parageorgbokiite (Cu5O2(SeO3)2Cl2); DFT (r2SCAN); shortest Se–O distance 1.69 Å; shortest Cu–O distance 1.92 Å; shortest Cu–Cl distance 2.26 Å
ZrCo4Sn [F-43m]; DFT (r2SCAN); T_Curie 1250 K; mean-field critical temperature 1840 K; asymptotic Curie temperature 1840 K; magnon bandwidth 849 meV